DFT results

orthorhombic ordered Sn$_{0.5}$Ge$_{0.25}$Si$_{0.25}$O$_{2}$ (Cmm2), bismuth incorporated on the tin sublattice (site 2 of 2), sublattice concentration 1/4
functional: DFT-PBE
lattice constant a: 6.507 Å
lattice constant b: 6.596 Å
lattice constant c: 6.166 Å
mean distance from the doped site to its 6 nearest neighbours: 2.191 Å
change in volume per atom: 3.409 %

orthorhombic ordered TiSi$_{0.75}$Ge$_{0.25}$ (Fmmm), gallium incorporated on the germanium sublattice, sublattice concentration 1/4
functional: DFT-PBE
lattice constant a: 7.367 Å
lattice constant b: 7.651 Å
lattice constant c: 8.492 Å
mean distance from the doped site to its 12 nearest neighbours: 2.764 Å
change in volume per atom: -0.116 %

Zn5S2Te3 (Cm)
functional: DFT-PBEsol
lattice constant a: 7.098 Å
lattice constant b: 4.098 Å
lattice constant c: 16.89 Å

CuSe (P63/mmc)
functional: DFT-PBE
lattice constant a: 3.872 Å
lattice constant c: 5.328 Å
density: 6.842 g/cm³
mean distance to the nearest neighbour: 2.602 Å
shortest distance between two atoms: 2.602 Å
expt.: CuSe (klockmannite (α), P63/mmc): density = 5.99 g/cm³